formula & space group & system & functional & mean electron effective mass [electron masses] \\
\hline
MgZnSe₂ & Cmmm & - & DFT-LDA & 0.14 \\
InGaSe₂ & C2/m & 2D slab, 2 layers & r²SCAN+D3(BJ) & 0.16 \\
WSSe & Pm & sheet, 2 layers & r²SCAN+D3(BJ) & 0.41 \\
WMo₂Se₄Te₂ & Cm & 2D slab, 2 layers & r2SCAN meta-GGA & 0.52 \\